DFT results

## AlMoTiC (space group P-3m1), biaxially strained by +1% in the (0001) plane
PBEsol results
lowest zone-center optical phonon frequency (negative if imaginary): 94.58 1/cm

## Ga$_{4}$TeSe$_{3}$ (space group P3m1), +2.4% strain applied along the [11-20] axis
PBE+D3(BJ) results
lowest zone-center optical phonon frequency (negative if imaginary): 18.08 1/cm

## hexagonal LaBr3 (space group P63/m), +2.4% biaxial strain in the (0001) plane
PBEsol results
lowest zone-center optical phonon frequency (negative if imaginary): 67.69 1/cm
one-third of the trace of the high-frequency dielectric tensor: 4.534
static refractive index n(0) averaged over directions: 2.129
Δn (n$_{e}$ − n$_{o}$): 0.112
experiment: LaBr3 (P63/m): refractive index = 2.05 (Ce-doped)

## Be$_{2}$CaAs$_{2}$ (space group P-3m1), -1% strain applied along the [0001] axis
PBEsol results
lowest zone-center optical phonon frequency (negative if imaginary): 86.40 1/cm

## GaInSe$_{2}$, 2D sheet
MACE-MPA-0+D3(BJ) (machine-learned potential) results
lowest zone-center optical phonon frequency (negative if imaginary): 48.01 1/cm

## Cs2PtC2 (space group P-3m1)
AM05 results
lowest zone-center optical phonon frequency (negative if imaginary): 24.80 1/cm

## Al$_{9}$CuAg$_{2}$ (space group P4/mmm)
EAM (force field) results
lowest zone-center optical phonon frequency (negative if imaginary): 69.66 1/cm

## omeiite (OsAs2) (space group Pnnm), +1.5% biaxial strain in the (010) plane, other dimensions held
PBEsol results
lowest zone-center optical phonon frequency (negative if imaginary): 128.0 1/cm

## Mg2Ag3In3 (space group P-6m2)
LDA results
lowest zone-center optical phonon frequency (negative if imaginary): 56.75 1/cm

## rutile TiO2 (space group P42/mnm), +1.2% biaxial strain in the (001) plane
PBEsol results
lowest zone-center optical phonon frequency (negative if imaginary): 27.29 1/cm
one-third of the trace of the high-frequency dielectric tensor: 7.891
static refractive index n(0) averaged over directions: 2.809
experiment: unstrained TiO2 (rutile, P42/mnm): electronic permittivity = 7.37 (weighted mean over directions), refractive index = 2.76 (powder)

## 1T-HfSe$_{2}$, +2.25% [11-20]/[0001] shear strain
PET-MAD-S 1.6+D3(BJ) (machine-learned potential) results
lowest zone-center optical phonon frequency (negative if imaginary): 110.0 1/cm

## Zr6PtGa2 (space group P-62m)
SevenNet-0 (machine-learned potential) results
lowest zone-center optical phonon frequency (negative if imaginary): 48.04 1/cm

## Nb$_{5}$TaHfN$_{7}$ (space group Cm)
MACE-MPA-0 (machine-learned potential) results
lowest zone-center optical phonon frequency (negative if imaginary): 62.07 1/cm

## wurtzite GaP
PBE results
lowest zone-center optical phonon frequency (negative if imaginary): 74.65 1/cm

## Al$_{2}$GaNAs$_{2}$ (space group P3m1)
PET-OMAD-S (machine-learned potential) results
lowest zone-center optical phonon frequency (negative if imaginary): 55.28 1/cm

## WMoS2Te2 (space group P-6m2), at 2 GPa
PBE+D3(BJ) results
lowest zone-center optical phonon frequency (negative if imaginary): 36.50 1/cm

## InAu$_{2}$ (space group I4/mmm)
r²SCAN results
lowest zone-center optical phonon frequency (negative if imaginary): 73.01 1/cm

## LiSrNb2O6 (space group Cmmm)
MACE-MPA-0 (machine-learned potential) results
lowest zone-center optical phonon frequency (negative if imaginary): -243.8 1/cm

## CoMnLi$_{2}$P$_{2}$ (space group P-4m2), biaxially strained by -0.5% in the (001) plane
PBE results
lowest zone-center optical phonon frequency (negative if imaginary): 233.4 1/cm

## Si5C3 (space group P-43m)
Tersoff (force field) results
lowest zone-center optical phonon frequency (negative if imaginary): 410.0 1/cm

## AlInO$_{3}$ (space group R-3c)
PBE results
lowest zone-center optical phonon frequency (negative if imaginary): -137.9 1/cm
one-third of the trace of the high-frequency dielectric tensor: 4.571
static refractive index n(0) averaged over directions: 2.138

## InF3 (space group P-3m1), at 12 GPa
LDA results
remark: doubtful
lowest zone-center optical phonon frequency (negative if imaginary): 162.4 1/cm

## Ge$_{3}$C (space group P3m1)
GFN1-xTB (tight binding) results
lowest zone-center optical phonon frequency (negative if imaginary): 42.14 1/cm

## anatase HfO$_{2}$
PBE results
lowest zone-center optical phonon frequency (negative if imaginary): 114.5 1/cm
one-third of the trace of the high-frequency dielectric tensor: 4.080
experiment: HfO2 (phase not stated): electronic permittivity = 4 (from refractive index squared)